Computed values

CsOsF6 (R-3m)
functional: HSE
remark: without LO-TO splitting
highest phonon wavenumber at q = 0 (without LO–TO splitting): 693 cm^-1

TiRuCN (R-3m)
functional: r²SCAN
cell volume per atom: 10.1 Å3/atom

ordered Cd0.75Zn0.25Se0.5Te0.5 (Amm2)
functional: PET-OMAD-S (machine-learned potential)
wavenumber of the lowest-lying optical phonon at the Brillouin zone centre (negative if imaginary): 29.19 cm^-1

V2Co (I4/mcm)
functional: HSE
remark: without LO-TO splitting
highest phonon wavenumber at q = 0 (without LO–TO splitting): 359 cm^-1

NbW2C2 (R-3m)
functional: r2SCAN+SOC
N(E) within ~0.2 eV of EF: 0.394 states/eV per atom

Sr3Cu2Mg2P4 (P-3m1)
functional: GGA-PBEsol
remark: without LO-TO splitting
highest phonon wavenumber at q = 0 (without LO–TO splitting): 344 cm^-1

ordered In0.8Al0.2Sb0.2P0.8 (Imm2)
functional: r²SCAN
heat of formation: -0.37 eV atom⁻¹

SrAuSb (P-6m2), uniaxial strain ε = -1.6% along [11-20]
functional: MACE-MPA-0 (machine-learned potential)
remark: without LO-TO splitting
highest phonon wavenumber at q = 0 (without LO–TO splitting): 150 cm^-1